LiAu3O2 [Ibam] by hybrid DFT (HSE06) => net moment 0.00 μB/atom
YAgO2 [P63/mmc] by hybrid DFT (HSE06) => net moment 0.00 μB/atom
monoclinic CsCuF4 [C2/c, #15] by r2SCAN+rVV10 => net moment 0.00 μB/atom
La4As3Te [Pm-3m] by DFT (r2SCAN) => net moment 0.00 μB/atom
monoclinic Li3PO2S2 [Pc, #7] by r2SCAN+rVV10 => net moment 0.00 μB/atom
cubic MgTlH3 [Pm-3m, #221] by DFT (r2SCAN) => net moment 0.00 μB/atom
trigonal Y2CBr2 [P-3m1, #164] by optB86b-vdW => net moment 0.00 μB/atom
orthorhombic URuGa2 [Cmcm, #63] by DFT (r2SCAN) => net moment 0.54 μB/atom
tetragonal Ti4MoSb [P4/mmm, #123] by DFT (r2SCAN) => net moment 0.00 μB/atom
TiNiGe half-Heusler by DFT (r2SCAN) => net moment 0.00 μB/atom
trigonal NaSrLaF6 [P3, #143] by DFT (r2SCAN) => net moment 0.00 μB/atom
GeSe [Cmcm] by r2SCAN+rVV10 => net moment 0.00 μB/atom
rhombohedral Tl2GeF6 [R3, #146] by DFT (r2SCAN) => net moment 0.00 μB/atom
cubic LiAgRa2F6 [Fm-3m, #225] by r2SCAN+rVV10 => net moment 0.00 μB/atom
tetragonal ordered K0.5Na0.5H [I4_1/amd, #141] by HSE06+D3 => net moment 0.00 μB/atom
Na2AlBS4 [I-4] by r2SCAN+rVV10 => net moment 0.00 μB/atom
orthorhombic CaHfO3 [Cmcm, #63] by DFT (PBE) => net moment 0.00 μB/atom
monoclinic Ti2O3S [C2/m, #12] by DFT (r2SCAN) => net moment 0.00 μB/atom
BiScO4 [P2/c] by DFT (r2SCAN) => net moment 0.00 μB/atom
tetragonal SmAgTiO4 [P-42_1m, #113] by DFT (r2SCAN) (remark: 4f moments left out) => net moment 0.00 μB/atom
monoclinic Ba3Mn2Cd4Sb6 [C2/m, #12] by r2SCAN+rVV10 => net moment 0.00 μB/atom
orthorhombic CsZnPSe4 [I222, #23] by r2SCAN+rVV10 => net moment 0.00 μB/atom
orthorhombic SrLuScO4 [Cmc2_1, #36] by DFT (r2SCAN) => net moment 0.00 μB/atom
CaAcSnH [P4/nmm] by r2SCAN+rVV10 => net moment 0.00 μB/atom